Simulation summary

* α-quartz beryllium fluoride, +0.75% shear strain between [11-20] and [0001]: PBE (remark: without LO-TO splitting) highest Γ-point phonon frequency 848 cm^-1